compound & case & functional & remark & a$_{iso}$(²⁷Al) [MHz] & axial part b of the aluminum-27 hyperfine interaction (A∥ = A$_{iso}$ + 2b) [MHz] \\
\hline
wurtzite aluminum nitride & rhenium replacing aluminum (Re$_{Al}$), charge -1, spin 5/2, about C3v symmetry, nucleus: Al with 4 N at 1.85 to 1.90 Å, 3.22 Å from the atom with the most spin, mean of 3 alike & PBEsol on HSE06 geometries & the isotropic part lacks core polarization & 7.20 & 0.60 \\